Calculated properties

With GGA-PBE, we obtain for HfZrPdP (P2_1/m) a mean distance from the Pd site to its 2 nearest neighbours of 2.497 Å.